DFT results

beta-Si3N4 in P63/m, Zn on Si's site, neutral, 2 unpaired electrons by DFT-PBEsol (remark: its small supercell probably lowers the symmetry) => d_Zn–N (2 nearest N) 1.89 angstrom, distance from Zn to each of its 3rd to 4th closest N neighbors 1.93 angstrom